Calculated properties

Calculations on Fe$_{4}$VTa (space group F-43m, cubic) with PBEsol (remark: doubtful) yield an a-axis length of 6.576 Å.

Calculations on Al$_{2}$IrV (space group Fm-3m, cubic) with LDA yield a lowest optical phonon frequency at Γ (imaginary shown as negative) of 168.9 cm^-1.

Calculations on the (001) surface of Ta6W5Ru (space group Immm) (20.3 Å film) with r2SCAN yield an E$_{surf}$ of 3.2 J m-2.

With PBEsol, we obtain for the (110) surface of Hf3Cr2N5 (space group I4/mmm) (8.8 Å film) an E$_{surf}$ of 1.4 J m-2.